With r²SCAN+U, we obtain for orthorhombic TaTiFeO6 [Fdd2, #43] an energy of formation of -2.81 eV/atom.

Calculations on Li2RuAl [Fm-3m] with r²SCAN yield an energy of formation of 0.09 eV/atom.

Calculations on orthorhombic CrCa16Cs15I16Br32 [Fmm2, #42] with r²SCAN0 yield an energy of formation of -2.15 eV/atom.

With r²SCAN+rVV10, we obtain for rhombohedral YbBaS2 [R-3m, #166] an energy of formation of -2.42 eV/atom.

With r²SCAN+rVV10, we obtain for triclinic AlGaZnTeSe3 [P1, #1] an energy of formation of -0.76 eV/atom.

Calculations on Ti8GeSi7 [Pm] with r²SCAN yield an energy of formation of -0.77 eV/atom.

Calculations on monoclinic Pt6La4CaNaAs6 [C2, #5] with r²SCAN yield an energy of formation of -1.26 eV/atom.

Calculations on monoclinic Hg23Mg7LiBS32 [Cm, #8] with HSEsol yield an energy of formation of -0.57 eV/atom.